Task: estimate the PBEsol ΔSCF on r2SCAN+rVV10 geometries result for a surface Al atom (bonded to F and 2 O, and to F of the adsorbate; 1.0 Å below the adsorbate-free surface's top heavy atom) beside intact adsorbed WF6 on non-crystalline Al2O3 carrying 7.2 fluorine atoms per nm² of surface (coverage 0.90 per nm²) (remark: its lab check passed, but had no case like this; one small patch, and a learned potential made the glass; the surface is metastable, as it has a lower form; a bond of the surface opens).
Answer: Al 2p3/2 BE shift from the substrate signal 0.12 eV